Calculated properties

Zr at the Σ9 (221)[1-10] symmetric tilt grain boundary in fcc Cu, substituting for Cu 0.5 Å from the boundary plane, one solute atom per 0.77 nm² | r²SCAN (remark: this method missed its lab check) | E_seg relative to a substitutional site in bulk Cu (negative if bound): 0.04 eV